DFT results

Formula & Case & Functional & Remark & Fundamental frequency in the Morse oscillator model [1/cm] \\
\hline
α-cristobalite SiO2(101) surface with 4.9 single silanol groups per nm² & band of the O-H stretch of weakly hydrogen-bonded OH bonded to Si (the higher in wavenumber of 2 such; 3 modes per cell) at the reacting site before the step O-H* + RuCpEt(CO)2 → O-Ru(C5H5)(CO)2* + C2H6, simulation cell of 1.6 nm² & r2SCAN+rVV10 & such values missed their lab check in r2SCAN+rVV10; rough for a hydrogen-bonded group & 3582 \\